DFT results

We ran r2SCAN+rVV10 on Hf3Ba4S10 (space group I4/mmm, no. 139) and found that its B/G ratio is 1.85, its longitudinal sound velocity vL is 4.83 km/s, its S-wave velocity VS is 2.70 km/s, its average sound speed v_avg is 3.01 km/s, its Debye temperature (ΘD) is 304 K and its minimum lattice thermal conductivity is 0.65 W/m-K.
When Ga2Fe7Y3 (space group R-3m, no. 166) is calculated with DFT-r2SCAN (remark: metallic, and in good metals electrons carry most of the heat), the B/G ratio is 1.49, the longitudinal sound velocity vL is 5.23 km/s, the S-wave velocity VS is 3.12 km/s, the average sound speed v_avg is 3.45 km/s, the Debye temperature (ΘD) is 406 K and the minimum lattice thermal conductivity is 1.0 W/m-K.
We ran DFT-r2SCAN on WHo3B7 (space group Cmcm, no. 63) (remark: metallic, and in good metals electrons carry most of the heat) and found that its B/G ratio is 1.13, its longitudinal sound velocity vL is 6.44 km/s, its S-wave velocity VS is 4.10 km/s, its average sound speed v_avg is 4.51 km/s, its Debye temperature (ΘD) is 590 K and its minimum lattice thermal conductivity is 1.6 W/m-K.
When Ba2SmCu3O7 (space group Pmmm) is calculated with DFT-r2SCAN (remark: metallic, and in good metals electrons carry most of the heat), the B/G ratio is 1.95, the longitudinal sound velocity vL is 5.55 km/s, the S-wave velocity VS is 3.06 km/s, the average sound speed v_avg is 3.41 km/s, the Debye temperature (ΘD) is 427 K and the minimum lattice thermal conductivity is 1.1 W/m-K.
When Ca3BN3 (space group P4/mmm) is calculated with DFT-r2SCAN, the B/G ratio is 2.87, the longitudinal sound velocity vL is 6.75 km/s, the S-wave velocity VS is 3.29 km/s, the average sound speed v_avg is 3.70 km/s, the Debye temperature (ΘD) is 451 K and the minimum lattice thermal conductivity is 1.2 W/m-K.
We ran r2SCAN+rVV10 on inverse perovskite Ba3SiO and found that its B/G ratio is 1.85, its longitudinal sound velocity vL is 3.84 km/s, its S-wave velocity VS is 2.15 km/s, its average sound speed v_avg is 2.40 km/s, its Debye temperature (ΘD) is 229 K and its minimum lattice thermal conductivity is 0.47 W/m-K.
When L-Mg2NF is calculated with DFT-r2SCAN, the B/G ratio is 1.44, the longitudinal sound velocity vL is 8.39 km/s, the S-wave velocity VS is 5.04 km/s, the average sound speed v_avg is 5.58 km/s, the Debye temperature (ΘD) is 748 K and the minimum lattice thermal conductivity is 2.1 W/m-K.
When SnAs2O7 (space group P21/c, no. 14) is calculated with DFT-r2SCAN, the B/G ratio is 1.04, the longitudinal sound velocity vL is 4.32 km/s, the S-wave velocity VS is 2.80 km/s, the average sound speed v_avg is 3.08 km/s, the Debye temperature (ΘD) is 380 K and the minimum lattice thermal conductivity is 0.95 W/m-K.
When YCl2 (space group R3m, no. 160) is calculated with r2SCAN+rVV10, the B/G ratio is 1.71, the longitudinal sound velocity vL is 3.75 km/s, the S-wave velocity VS is 2.15 km/s, the average sound speed v_avg is 2.39 km/s, the Debye temperature (ΘD) is 242 K and the minimum lattice thermal conductivity is 0.52 W/m-K.
We ran DFT-r2SCAN on Zn4Pt5Nb (space group P4/mmm, no. 123) (remark: metallic, and in good metals electrons carry most of the heat) and found that its B/G ratio is 2.57, its longitudinal sound velocity vL is 4.53 km/s, its S-wave velocity VS is 2.29 km/s, its average sound speed v_avg is 2.57 km/s, its Debye temperature (ΘD) is 314 K and its minimum lattice thermal conductivity is 0.85 W/m-K.
When IrCu2O6 (space group Pnnm, no. 58) is calculated with DFT-r2SCAN (remark: metallic, and in good metals electrons carry most of the heat), the B/G ratio is 1.94, the longitudinal sound velocity vL is 5.17 km/s, the S-wave velocity VS is 2.86 km/s, the average sound speed v_avg is 3.18 km/s, the Debye temperature (ΘD) is 434 K and the minimum lattice thermal conductivity is 1.3 W/m-K.
We ran r2SCAN+U on FeCa2AsO6 (space group P4mm, no. 99) and found that its B/G ratio is 1.98, its longitudinal sound velocity vL is 6.30 km/s, its S-wave velocity VS is 3.46 km/s, its average sound speed v_avg is 3.85 km/s, its Debye temperature (ΘD) is 501 K and its minimum lattice thermal conductivity is 1.4 W/m-K.
We ran DFT-r2SCAN on Be2NaK3F8 (space group P-3m1, no. 164) and found that its B/G ratio is 1.73, its longitudinal sound velocity vL is 5.08 km/s, its S-wave velocity VS is 2.90 km/s, its average sound speed v_avg is 3.23 km/s, its Debye temperature (ΘD) is 401 K and its minimum lattice thermal conductivity is 1.1 W/m-K.
We ran DFT-r2SCAN on naldrettite (Pd2Sb) (remark: metallic, and in good metals electrons carry most of the heat) and found that its B/G ratio is 3.29, its longitudinal sound velocity vL is 4.29 km/s, its S-wave velocity VS is 1.99 km/s, its average sound speed v_avg is 2.24 km/s, its Debye temperature (ΘD) is 257 K and its minimum lattice thermal conductivity is 0.68 W/m-K.
We ran DFT-r2SCAN on PdRh2La4 (space group I-42d, no. 122) (remark: metallic, and in good metals electrons carry most of the heat) and found that its B/G ratio is 3.68, its longitudinal sound velocity vL is 3.21 km/s, its S-wave velocity VS is 1.44 km/s, its average sound speed v_avg is 1.62 km/s, its Debye temperature (ΘD) is 161 K and its minimum lattice thermal conductivity is 0.38 W/m-K.
We ran DFT-r2SCAN on Cu10Te4S13 (space group Cm, no. 8) and found that its B/G ratio is 2.00, its longitudinal sound velocity vL is 3.94 km/s, its S-wave velocity VS is 2.16 km/s, its average sound speed v_avg is 2.41 km/s, its Debye temperature (ΘD) is 263 K and its minimum lattice thermal conductivity is 0.62 W/m-K.
We ran r2SCAN+rVV10 on P2Se3 (space group P21/c) and found that its B/G ratio is 1.55, its longitudinal sound velocity vL is 3.02 km/s, its S-wave velocity VS is 1.78 km/s, its average sound speed v_avg is 1.97 km/s, its Debye temperature (ΘD) is 200 K and its minimum lattice thermal conductivity is 0.43 W/m-K.
We ran r2SCAN+rVV10 on CuBaSb (space group P63/mmc, no. 194) and found that its B/G ratio is 1.51, its longitudinal sound velocity vL is 3.94 km/s, its S-wave velocity VS is 2.34 km/s, its average sound speed v_avg is 2.59 km/s, its Debye temperature (ΘD) is 252 K and its minimum lattice thermal conductivity is 0.51 W/m-K.
When B1 TlCl is calculated with r2SCAN+rVV10, the B/G ratio is 3.72, the longitudinal sound velocity vL is 2.33 km/s, the S-wave velocity VS is 1.04 km/s, the average sound speed v_avg is 1.17 km/s, the Debye temperature (ΘD) is 110 K and the minimum lattice thermal conductivity is 0.24 W/m-K. In the lab, TlCl (CsCl type, Pm-3m) shows a longitudinal speed of sound of 2.276 km/s (300 K, Hill average from single-crystal constants, ultrasonic pulse) and a transverse speed of sound of 1.159 km/s (298 K, Hill average from single-crystal constants, ultrasonic pulse). In the lab, TlCl (Pm-3m) shows a Debye temperature of 125 K (from elastic constants).
When C20H36BrCuN4 (space group I-4m2, no. 119) is calculated with r2SCAN+rVV10, the B/G ratio is 2.73, the longitudinal sound velocity vL is 3.71 km/s, the S-wave velocity VS is 1.84 km/s, the average sound speed v_avg is 2.07 km/s, the Debye temperature (ΘD) is 285 K and the minimum lattice thermal conductivity is 0.88 W/m-K.
When Zr5Mg2O12 (space group P-1, no. 2) is calculated with DFT-r2SCAN, the B/G ratio is 2.42, the longitudinal sound velocity vL is 7.41 km/s, the S-wave velocity VS is 3.82 km/s, the average sound speed v_avg is 4.28 km/s, the Debye temperature (ΘD) is 561 K and the minimum lattice thermal conductivity is 1.6 W/m-K.
We ran DFT-r2SCAN on Rh2HfSr (space group P4/mmm, no. 123) (remark: metallic, and in good metals electrons carry most of the heat) and found that its B/G ratio is 2.40, its longitudinal sound velocity vL is 4.06 km/s, its S-wave velocity VS is 2.10 km/s, its average sound speed v_avg is 2.35 km/s, its Debye temperature (ΘD) is 258 K and its minimum lattice thermal conductivity is 0.62 W/m-K.
When In3Lu (space group Pm-3m, no. 221) is calculated with DFT-r2SCAN (remark: metallic, and in good metals electrons carry most of the heat), the B/G ratio is 2.53, the longitudinal sound velocity vL is 3.24 km/s, the S-wave velocity VS is 1.65 km/s, the average sound speed v_avg is 1.85 km/s, the Debye temperature (ΘD) is 191 K and the minimum lattice thermal conductivity is 0.44 W/m-K. In the lab, it shows a Debye temperature of 151 K (single crystal, Grüneisen-Bloch fit to resistivity).
When CsRb2Cu3As2 (space group R-3m) is calculated with r2SCAN+rVV10, the B/G ratio is 2.12, the longitudinal sound velocity vL is 2.98 km/s, the S-wave velocity VS is 1.60 km/s, the average sound speed v_avg is 1.79 km/s, the Debye temperature (ΘD) is 178 K and the minimum lattice thermal conductivity is 0.38 W/m-K.